cubic Pt in Fm-3m, diffusion of interstitial sulfur, P_S2 = 1 bar, hypothetical dilute solution with compound formation suppressed by r²SCAN+rVV10 + harmonic transition-state theory on rescaled r²SCAN geometries and vibrations (remark: not checked against measurements; run without spin, though r2SCAN would give the crystal moments; the small cell strains the interstitial, raising its energy; the small cell strains the saddle, raising its energy) => log10 permeability in atoms/(m·s) at 100 °C -20.5, log10 permeability in atoms/(m·s) at 400 °C -3.6, log10 permeability in atoms/(m·s) at 800 °C 4.3
wurtzite AlN with 8.33% Ca and 8.33% Hf on the cation sublattice, (0001)-oriented film at -3% epitaxial strain, biaxial, one Al40Ca4Hf4N48 special quasirandom structure, uniform switching through the hexagonal layered (h-BN-type) phase by r²SCAN+rVV10 (remark: not checked against measurements) => ΔEsw (switching barrier) 591.5 meV per formula unit, energy of the switched state relative to the initial state, with the dopant sites unchanged 19.0 meV per formula unit, spontaneous polarization Ps (half the switched charge along c) 138.7 μC/cm²
rhombohedral perovskite LaAlO3, nitrogen atom occupying an oxygen lattice site (N_O), total magnetic moment 1 μB for q = +2 and 2 μB for q = +1, metastable configuration at q = +1 by HISS (remark: one charge is never the lowest (negative U); from an extrapolated curve; such values missed their lab check) => reorganisation energy λ for q = +1, starting at the q = +2 equilibrium geometry 1.56 eV, Huang–Rhys S of the final charge state +1 after a vertical transition at the geometry of charge state +2 56
amorphous indium gallium oxide with an atomic In:Ga ratio of 2:1, O atom (neighbours Ga at 1.92 Å (which has 5 O), In at 2.04 Å (5 O), In at 2.13 Å (5 O)), defect-free, melt-quenched sample 3, broadened by 1 eV, energy scale aligned to the experimental peak of ZnO by r²SCAN with a full core hole (remark: such values missed their lab check; a learned potential made the glass) => O K-edge NEXAFS peak position (5th of 5) 544.9 eV
amorphous indium zinc oxide with an atomic In:Zn ratio of 1:2, O atom (bonded to 1 In and 3 Zn; 4.00 Å from the defect) at interstitial H (charge +1; as a hydroxyl; nearest metals Zn at 2.3 Å, Zn at 2.4 Å, Zn at 2.5 Å, In at 2.6 Å and Zn at 2.7 Å) by HSE06 on r²SCAN geometries (remark: such values missed their lab check; a learned potential made the glass; includes a lasting rearrangement of the glass) => ¹⁷O QCC (C_Q) 0.87 MHz
AlH(CH3)2 adsorbate on gamma-TiAl(110) (Al termination) precovered with Br at 7.3 nm⁻², slab area 1.37 × 10⁻¹⁴ cm² per cell by r²SCAN+rVV10//rev-vdW-DF2 (remark: the layer has a lower arrangement that the search missed; may include a further rebuilding of the surface; the slab's lower magnetic state isn't used; a rough estimate, and no saddle) => E_pen through the adlayer (relative to the gas phase) 0.15 eV
monoclinic WO3 in P21/c, barium atom occupying a tungsten lattice site (Ba_W), μi = μi(pure element) for every species by r²SCAN with HSE06 band edges (remark: not converged with the cell's size; not checked against measurements) => formation energy with the Fermi level at midgap 6.57 eV, energetically most favorable charge state, Fermi level halfway between VBM and CBM 0.00 e
the gas-phase dissociative electron attachment e⁻ + Cr(CO)5(CNMe) → Cr(CO)4(CNMe)⁻ + CO, CNMe: methyl isocyanide by r²SCAN-D4//ωB97X-D3(BJ) (remark: not checked against measurements; the double hybrid and the other functionals disagree) => thermochemical threshold Eth(0 K) -0.01 eV
hydroxylated α-cristobalite SiO2(101) with 4.9 single silanols per nm², reaction O-Ni(EtCp)* + H2O → O-Ni(OH)* + EtCpH (co-reactant's ligand exchange; following O-H* + Ni(EtCp)2 → O-Ni(EtCp)* + EtCpH; the grafted Ni is bonded to one O and one OH of the surface), slab model with a 1.63 nm² lateral cell by transition-state theory on RPBE//r²SCAN+rVV10 (remark: r2SCAN+rVV10 missed its lab check on barriers; a lower path may exist) => log10 of the number of barrier crossings per second per free site from the gas at 1 Torr, 100 °C -8.1, log10 of the number of barrier crossings per second per free site from the gas at 1 Torr, 200 °C -6.0, log10 of the number of barrier crossings per second per free site from the gas at 1 Torr, 300 °C -4.6, log10 of the number of barrier crossings per second per free site from the gas at 1 Torr, 400 °C -3.6, log10 k (s⁻¹) for barrier crossing from the adsorbed state, 100 °C -1.9, log10 k (s⁻¹) for barrier crossing from the adsorbed state, 200 °C 1.2
monoclinic HfO2 in P21/c, interstitial Fe, in its lowest form at each charge by DFT (r2SCAN) (remark: the supercell may bias an open shell's anisotropy; not checked against measurements) => min eig(Pij), elastic dipole tensor, q = +2, EF − E_VBM = 0 (positive for expansion) 0.8 eV, intermediate principal double-force moment of the defect (elastic dipole, positive = expansive), charge +2, Fermi level at the top of the valence band 9.5 eV, P1 in the +2 charge state for EF = Ev (elastic dipole principal values ordered P1 ≥ P2 ≥ P3, positive for dilatation of the crystal) 17.1 eV
ZnInGaO4 in R3m, As on O's site, ordered model, (1 Ga + 3 Zn)-coordinated O site, charge -1, no free-carrier scattering, 1e20 defects/cm³ by r²SCAN + T-matrix and Boltzmann transport (remark: this method missed its lab check on dopants that give free carriers; the defect's scattering is probably a little low; the change in the bonds probably reaches beyond the atoms calculated; the real, disordered material conducts heat much less well) => average rate of phonon scattering by defects at 0.5 THz from bond-stiffness changes alone 0.029 ns⁻¹, average rate of phonon scattering by defects at 1 THz from bond-stiffness changes alone 0.59 ns⁻¹, average rate of phonon scattering by defects at 1.5 THz from bond-stiffness changes alone 5.2 ns⁻¹, average rate of phonon scattering by defects at 2 THz from bond-stiffness changes alone 43 ns⁻¹, average rate of phonon scattering by defects at 3 THz from bond-stiffness changes alone 75 ns⁻¹, average rate of phonon scattering by defects at 4 THz from bond-stiffness changes alone 77 ns⁻¹
wurtzite GaN in P63mc, Li on Ga's site next to Zn on Ga's site, net spin 2 μB at charge +1 and 1 μB at charge 0 by DFT (r2SCAN) (remark: the spin is unsure; such energies were too low in their lab check) => classical (Franck-Condon) emission energy for radiative electron capture at charge +1 1.43 eV, vertical excitation energy from the VBM to the defect level, initial charge state +1 0.94 eV
a-Ga2O3, O atom (bonded to 3 Ga; 2.36 Å from the defect) at an O vacancy (charge +2; the missing O was bonded to 3 Ga; nearest metals Ga at 2.1 Å, Ga at 2.2 Å, Ga at 3.0 Å, Ga at 3.1 Å and Ga at 3.3 Å) by HSE06 on r²SCAN geometries (remark: such values missed their lab check; a learned potential made the glass) => ¹⁷O QCC (C_Q) 5.98 MHz
rock-salt GaN co-doped with 12.5 at.% Zn and 4.17 at.% W (cation basis), zero pressure, one Ga40Zn6W2N48 SQS by r²SCAN+rVV10 (remark: this method missed its lab check) => relative energy (wurtzite phase = 0) 733.6 meV per formula unit
CH3OH* → CH3O* + H* on Ru(0001) precovered with 1.3 hfac nm⁻², 1.59 nm² cell, hfac: hexafluoroacetylacetonate by rev-vdW-DF2 (remark: this method missed its lab check on clean surfaces' barriers; the barrier may be too high, as the path starts above the reactants' lowest state) => ETS − EIS, with the adsorbed reactant as initial state 1.16 eV, reverse activation energy relative to the separately adsorbed products 1.62 eV
amorphous multicomponent oxide with In, Ga and Zn cations in a mole ratio of 1:3:2, O atom (bonded to 2 Ga and 1 Zn; 2.99 Å from the defect) at interstitial H (charge +1; as a hydroxyl; nearest metals Zn at 2.4 Å, In at 2.5 Å, Zn at 2.6 Å, Ga at 2.8 Å and Zn at 3.5 Å) by DFT (r2SCAN) (remark: such values missed their lab check; a learned potential made the glass) => ¹⁷O QCC (C_Q) 5.71 MHz, asymmetry parameter of the nuclear quadrupole interaction 0.43
gaseous NiOCl, name: chlorooxonickel by binary-encounter-Bethe (BEB) theory on G0W0 levels//ωB97X-D3(BJ) (remark: not checked against measurements) => Maxwellian-averaged ionization rate coefficient at an electron temperature of 2 eV 1.2e-16 m³/s, Maxwellian-averaged ionization rate coefficient at an electron temperature of 3 eV 1.2e-15 m³/s, Maxwellian-averaged ionization rate coefficient at an electron temperature of 5 eV 8.8e-15 m³/s, Maxwellian-averaged ionization rate coefficient at an electron temperature of 10 eV 4.9e-14 m³/s
FE PbZr0.5Ti0.5O3 (tetragonal, P4mm, (001) orientation) between the Ir-terminated faces of two IrAl(001) electrodes shorted together, 16 cation planes thick, ending in (Zr,Ti)O2 below and PbO above, ordered alloy, CsCl-type IrAl strained to fit the film, abrupt single-domain model by LDA on r²SCAN+rVV10 geometries (remark: not checked against measurements; the electrode is strained by up to 5.7%; an energy is sensitive to the k-mesh) => energy difference between polarization states (up minus down) -0.19 J/m²
amorphous indium zinc oxide with an atomic In:Zn ratio of 2:1, O atom (bonded to 3 In and 1 Zn; 2.97 Å from the defect) at an O vacancy holding one H (charge -1; as H on metal; the missing O was bonded to 4 In; nearest metals In at 1.7 Å, In at 2.4 Å, In at 2.5 Å, In at 2.5 Å and Zn at 2.8 Å) by LAK on r²SCAN geometries (remark: such values missed their lab check; a learned potential made the glass; it may ionize in a larger cell; metals trap two of the electrons, and in HSE06 such forms are almost never as stable as charge +1; includes a lasting rearrangement of the glass) => ¹⁷O QCC (C_Q) 1.67 MHz
amorphous Ga-Zn oxide (Ga:Zn = 1:5), Zn atom (bonded to 4 O; 4.00 Å from the defect) at an O vacancy holding two H (charge 0; as two H on metals; the missing O was bonded to 1 Ga and 3 Zn; nearest metals Zn at 1.6 Å, Ga at 2.0 Å, Zn at 2.2 Å, Zn at 2.3 Å and Ga at 3.3 Å) by HSE06 on r²SCAN geometries (remark: such values missed their lab check; a learned potential made the glass) => ⁶⁷Zn quadrupole coupling C_Q (eQV_zz/h) -22.9 MHz
aqueous Ge-H bond oxidation of GeH3-H by H2O2 (with NH3), 3 additional explicit water molecules, 1 M preassociated etchant, single-step oxidation by ωB97M-V/C-PCM//B3LYP-D4 (remark: this method missed its lab check; the change with temperature is unreliable; B3LYP-D4 and ωB97M-V disagree, so the saddle may be misplaced; probably too high, as this functional overestimates saddles with a long O-O bond; ωB97M-V's barriers for Ge and SiGe are far above those from measured etch rates) => log10 k (Eyring, per bond, k in s⁻¹, 80 °C, 1 M preassociated etchant) -14.8
SnO2 (P42/mnm) with V on 4.17% of the Sn sites (1.1×10²¹ cm⁻³), periodic array of neutral dopants, at the undoped r2SCAN lattice, no spin-orbit coupling by HSE06 on r²SCAN geometries (remark: not checked against measurements) => mean energy of the second-lowest majority-spin V d level in the conduction band relative to the VBM 5.28 eV, lower edge of the second-lowest majority-spin V d resonance in the conduction band relative to the valence band maximum 5.17 eV, second-lowest majority-spin V d CB-level top, E − E_VBM 5.33 eV, occupation of the second-lowest V-d state within the conduction band (majority-spin channel) 0.0 %, percentage of the second-lowest majority-spin V d level in the conduction band residing on the V atom 40 %
a parallel bilayer of CdI2-type PbCl2 in AbC CaB stacking, sites lettered from the bottom, anions in capitals by DFT (LDA) (remark: not checked against measurements) => stacking energy relative to AbC AbC 65.96 meV per unit cell, van der Waals gap (distance between facing atomic planes) 3.506 angstrom
O interstitial near the interfaces of HfO2 on SiO2 on Si(001), 0.8 Å into Si, measured from interface 1, the upper (001) Si face in contact with SiO2, 2 Si bonds (q = 0), 2 Si bonds (q = -2) by hybrid DFT (HSE06) (remark: one site in one model; the defect moves or rebonds away from this site) => net spin magnetic moment in charge state 0 0.00 μB, nearest-neighbor distance of the O atom, to Si, charge state 0 1.619 angstrom, intrinsic atomic orbital charge, O atom, q = 0 -0.92 e